Experimentally, MgO (Fm-3m) has an ionisation energy of 6.7 eV (MIES). PBEsol gives a (11-20)-oriented h-BN-type magnesium oxide surface (8.7 Å thick film) an ionization potential of 5.31 eV.

HSE06@PBE predicts that a 2D form of ordered In0.5Ga0.5S [R3m, No. 160] (layer count 2) (remark: doubtful) has an ionization potential of 6.77 eV.

vdW-DF2 predicts that a (10-10)-oriented Mg3SeTe2 surface [P63mc, No. 186] (7.8 Å thick film) has an ionization potential of 5.75 eV.

HSE06@PBE gives a (110)-oriented NaAgCl2 surface [P4/mmm, No. 123] (8.3 Å thick film) an ionization potential of 6.18 eV.

HSE06@PBE gives a (010)-oriented ordered In0.5Al0.5P0.25As0.75 surface [Cm, No. 8] (8.2 Å thick film) an ionization potential of 5.60 eV.

PBE gives the (11-20) surface of ferroelectric LiNbO3 [R3c] (5.2 Å film) an ionization potential of 6.32 eV.

PBEsol gives a (110)-oriented film of gallium nitride (ca. 10 Å thick, outermost gallium exchanged for aluminum) an ionization potential of 5.59 eV.

optB88-vdW gives a 2D form of Sn2GeZnO4 [Pm, No. 6] (layer count 2) (remark: doubtful) an ionization potential of 3.97 eV.